* MgBe4SSe4 [Imm2]: PBEsol energy of formation -0.90 eV/atom